According to PET-MAD-S 1.6 (machine-learned potential), TiTaNbRu3 (P3m1) (remark: without LO-TO splitting) has a highest zone-center phonon of 233 cm⁻¹.
According to DFT-PBEsol, Ca2In (I4/mmm) has a resistivity times mean free path, ρλ (in the basal plane) of 16.82 10⁻¹⁶ Ω m² and a resistivity times mean free path, ρλ (along c) of 13.23 10⁻¹⁶ Ω m².
At the DFT-PBEsol level, Cr2Ta2C3 (C2/m) shows a volume of 10.7 Å³ per atom.
At the DFT-r2SCAN level, Sc6CoNi3Zn2 (I4mm) (+1.6% (001) biaxial strain) shows a volume of 16.7 Å³ per atom.
At the DFT-PBEsol level, HfMn3P2 (I4mm) shows a transverse speed of sound in a polycrystal of 3.282 km/s and an elastic Debye temperature of 463.3 K.
At the DFT-HSE06 level, La3AlO (Pm-3m) (+3.38% shear strain between [110] and [001]) (remark: without LO-TO splitting) shows a highest zone-center phonon of 362 cm⁻¹.
According to DFT-PBEsol, CaSb2SnO6 (R3) has a computed band gap of 3.09 eV.
According to DFT-r2SCAN, TiGaB (P-6m2) (-0.5% biaxial strain in the (0001) plane) has a computed band gap of 0.00 eV.